{"compound": "Bi2HgSe2S2(0001)", "space_group": "R-3m", "method": "r2SCAN+D4", "valence band maximum below the vacuum level [eV]": 5.97}